Crystal, Space group, System, Theory, Result
BaSr2S3, "P-3m1, no. 164", -, WC, calculated minimum direct band gap 2.462 eV
orthorhombic BaPbO3, -, biaxially strained by +1.6% in the (001) plane, DFT (PBE), distance from oxygen to the furthest atom in its first coordination sphere 2.244 Å; strain perpendicular to the (001) plane -1.116 %
BaPbTiSnO6, "F-43m, no. 216", +1.2% axial strain in the [001] direction, DFT (PBE), E_strained − E_unstrained 1.130 meV per atom; σ_uniaxial (tensile > 0) 2.281 GPa
WSeTe, -, "sheet, -2% biaxial strain in its plane", CHGNet 0.3.0 (machine-learned potential), min. optical phonon freq. at Γ (imag. as negative) 92.72 1/cm
AlBN2, "Pmm2, no. 25", P = 4 GPa, rev-vdW-DF2, calculated energy band gap 2.5 eV
NiClI, R3m, -, r2SCAN meta-GGA, magnetic moment per atom 0.7 Bohr magnetons per atom
W4Mo3, "Fmm2, no. 42", biaxially strained by -0.5% in the (001) plane, DFT (PBEsol), cell length a 3.129 Å; unit-cell parameter b 4.429 Å; cell length c 31.28 Å; density ρ 15.68 g/cm³; mean nearest-neighbour distance 2.711 Å; shortest bond length from Mo to its first coordination sphere 2.711 Å
GeSi9, Cm, -, DFT-LDA, electron effective mass m* 0.26 m0
CoFeNi2, "P4mm, no. 99", -1% axial strain in the [001] direction, DFT (PBE), cell length a 2.497 Å; cell length c 7.097 Å; density ρ 8.711 g/cm³; mean nearest-neighbour distance 2.477 Å; shortest bond length from Ni to its first coordination sphere 2.457 Å; distance from nickel to the furthest atom in its first coordination sphere 2.508 Å
ZrS2, -, "atomically thin sheet, uniaxially strained by -0.75% along a shortest lattice vector", DFT-LDA, "E_strained − E_unstrained 0.668 meV per atom; σ2D (uniaxial, tensile positive) -0.604 N/m"
Mg7S6Se, "Imm2, no. 44", -, HSE06 hybrid DFT, calculated minimum direct band gap 3.988 eV
Ta5SbAs3, "Cm, no. 8", -, r2SCAN meta-GGA, calculated energy band gap 0.0 eV